First-principles data

Q: What does LC-ωPBE-D3(BJ)/SMD//B3LYP-D4 give for the aqueous oxidation of the Ge-H bond of Ge(SiH3)2(OH)-H (a cluster model of SiGe) by HO2⁻ (3 further explicit waters, etchant at 1 mol/L, one-step oxidation) (remark: this method missed its lab check; the change with temperature is unreliable; ωB97M-V's barriers for Ge and SiGe are far above those from measured etch rates)?
A: The decadic logarithm of the Eyring–Polanyi rate per bond in s⁻¹ at 80 °C with etchant at 1 mol dm⁻³ is -9.1.

Q: What does r2SCAN meta-GGA give for an O atom (bonded to 2 In and 2 Zn; 3.70 Å from the defect) at an O vacancy (charge +2; the missing O was bonded to 1 In, 1 Ga and 2 Zn; nearest metals Ga at 2.0 Å, Zn at 2.1 Å, Zn at 2.5 Å, In at 2.7 Å and Ga at 3.5 Å) in amorphous oxide with a metal composition of In:Ga:Zn = 1:3:2 (remark: not checked against measurements; a learned potential made the glass; includes a lasting rearrangement of the glass; without the cell's charged background, about 0.2 eV higher per unit of positive charge; with the core hole its sign may differ)?
A: The initial-state oxygen 1s core-electron binding energy minus its mean value in the film without defects is 0.15 eV and the initial-state O 1s core-level binding energy shift relative to the same atom in the defect-free structure is 0.01 eV.

Task: estimate the DD-PBE0 on HSE06 geometries result for Si on B's site next to a vacancy of N in BN [F-43m] (charge +1, spin 1/2, about Cs symmetry, nucleus: N with 4 B at 1.55 to 1.57 Å, 1.55 Å from the atom with the most spin, mean of 2 alike).
Answer: ¹⁴N Fermi contact hyperfine constant 7.15 MHz, nitrogen-14 anisotropic hyperfine parameter (A∥ − a)/2 1.40 MHz, quadrupolar coupling constant CQ for nitrogen-14 0.39 MHz and Voronoi spin population of the atom 0.021 electrons

Q: What does HSE06-D3(BJ)//r2SCAN+rVV10 give for the reaction Si3H8(g) → Si2H5* + SiH3* (dissociative adsorption; Si2H5 goes to the Ge atom and SiH3 to the Sn atom) at the two atoms of one dimer (bare Ge and bare Sn) on otherwise H-covered Ge(001)-2×1 (2.56 nm² cell) (remark: r2SCAN+rVV10 missed its lab check on barriers; one fragment hasn't reached its own site; other bonds change too)?
A: The backward reaction barrier is 0.33 eV.

Q: What does HSE06 on r2SCAN geometries give for a Zn atom (bonded to 4 O; 2.87 Å from the defect) at an O vacancy (charge 0; the missing O was bonded to 2 In and 2 Zn; nearest metals Zn at 1.5 Å, In at 1.9 Å, In at 2.0 Å, Zn at 2.9 Å and Zn at 3.5 Å) in amorphous oxide with a metal composition of In:Ga:Zn = 5:1:3 (remark: such values missed their lab check; a learned potential made the glass; the structure isn't a minimum in HSE06)?
A: The ⁶⁷Zn quadrupolar coupling constant C_Q is 21.8 MHz.

Task: estimate the GGA-PBEsol result for o-ZrO₂ (Pca2₁, polar) (clamped to the polar phase's (101) plane at -3% biaxial strain, in its own lowest orientation) (remark: not checked against measurements).
Answer: energy relative to the polar orthorhombic Pca2_1 film 0.0 meV per formula unit

Q: What does GGA-PBEsol give for wurtzite ZnS doped with 8.33% Mg on the cation sites (stress-free, one quasi-random Zn44Mg4S48 cell, uniform polarization reversal through the layered hexagonal structure) (remark: not checked against measurements)?
A: The ΔEsw (switching barrier) is 313.0 meV per formula unit and the total energy change on polarization reversal with the dopant configuration frozen is 0.0 meV per formula unit.

Task: estimate the r2SCAN meta-GGA result for an In atom (bonded to 6 O; 2.75 Å from the defect) at interstitial H (charge +1; as a hydroxyl; nearest metals In at 2.4 Å, In at 2.7 Å, In at 2.8 Å, In at 2.9 Å and In at 3.7 Å) in am-In₂O₃ (remark: such values missed their lab check, which had only other elements; a learned potential made the glass).
Answer: ¹¹⁵In NQCC (C_Q) 179 MHz and EFG tensor asymmetry 0.88

Q: What does r2SCAN meta-GGA give for a Ga atom (bonded to 4 O; 3.80 Å from the defect) at an O vacancy holding one H (charge +1; as H on metal; the missing O was bonded to 1 In and 2 Ga; nearest metals Ga at 1.7 Å, In at 2.0 Å, Ga at 2.6 Å, Ga at 3.3 Å and In at 3.4 Å) in amorphous ternary oxide containing indium and gallium in a mole ratio of 1 to 2 (remark: such values missed their lab check; a learned potential made the glass)?
A: The ⁷¹Ga quadrupole coupling C_Q (eQV_zz/h) is 9.5 MHz and the EFG tensor asymmetry is 0.26.

Q: What does HSE06 on r2SCAN geometries give for a Ga atom (bonded to 5 O; 3.59 Å from the defect) at an O vacancy (charge +2; the missing O was bonded to 1 In, 1 Ga and 1 Zn; nearest metals Ga at 2.4 Å, In at 2.5 Å, Zn at 2.6 Å, Ga at 2.8 Å and Zn at 3.3 Å) in amorphous InGaZnO₄ with a low mass density of 5.24 g cm⁻³ (remark: such values missed their lab check; a learned potential made the glass)?
A: The ⁷¹Ga quadrupole coupling C_Q (eQV_zz/h) is -19.4 MHz.

Q: What does rev-vdW-DF2 give for surface-bound CHOH on aluminum-terminated NiAl(100)?
A: The net QTAIM charge on the adsorbate is -1.57 e, the ΔΦ upon adsorption (1 adsorbate per 1.0 nm²) is -0.28 eV and the top harmonic vibrational frequency of the adsorbed species is 3454 cm⁻¹.

Task: estimate the r2SCAN meta-GGA result for the (C_Ge + N_Ge) complex in germanium (at the measured lattice, charge -3, C1 symmetry, local vibrational mode: the 3rd highest of 5, mainly a stretch of Ge-N).
Answer: kinetic energy distribution (KED) fraction for the N atom in the defect 0.50, kinetic energy distribution (KED) fraction for the C atom in the defect 0.35, mode KE fraction on one Ge (1.86 Å from defect N) 0.14 and angle between ⟨110⟩ and the displacement of the defect N atom 20 °

Q: What does ωB97M-V//ωB97X-D3(BJ) give for the exit-channel complex of the gas-phase HfH(CH₃O)₃ + AlH₃ → HfH₂(CH₃O)₂ + AlH₂(CH₃O) ligand exchange (singlet) (remark: not checked against measurements)?
A: The enthalpy relative to the separated reactants at 298 K is -153.7 kJ mol⁻¹.

Q: What does r2SCAN meta-GGA give for an O atom (bonded to 1 In and 2 Ga; 1.69 Å from the defect) at interstitial H (charge +1; as a hydroxyl; nearest metals Ga at 2.5 Å, In at 2.6 Å, Ga at 2.6 Å, In at 2.7 Å and In at 2.8 Å) in amorphous oxide with a metal composition of In:Ga:Zn = 3:2:1 (remark: such values missed their lab check; a learned potential made the glass)?
A: The ¹⁷O quadrupolar coupling constant C_Q is 3.93 MHz and the EFG tensor asymmetry is 0.76.

Q: What does HSE06 hybrid DFT give for C on P's site next to a vacancy of P in zinc-blende InP [F-43m] (charge +1, spin 1/2, about Cs symmetry) (remark: this charge is never the stable one)?
A: The total carbon spin population is 0.01 electrons, the total indium spin population is 0.72 electrons and the total phosphorus spin population is 0.27 electrons.

Q: What does ωB97X-D3(BJ) give for the transition state of the gas-phase protolysis MoO2Br2 + CH3SH → MoO2(CH3S)Br + HBr (singlet path)?
A: The incipient H–Br bond distance is 1.56 Å and the Mayer bond order of the forming H-Br bond is 0.65.